DFT-HSE06 gives orthorhombic ordered PbSn<sub>2</sub>Cd<sub>0.5</sub>Hg<sub>0.5</sub>Te<sub>4</sub> (space group Fmmm) (remark: doubtful: it includes the strain energy of another functional's geometry) an E<sub>mix</sub> (ref. PbSn<sub>2</sub>HgTe<sub>4</sub> and PbSn<sub>2</sub>CdTe<sub>4</sub>, both Pmmm) of -0.621 meV/atom.